CaB2O3F2 [P31m], on the lattice of SrB2O3F2
functional: WC
directional harmonic mean hole mass ⟨1/m_h*⟩⁻¹: 1.737 m₀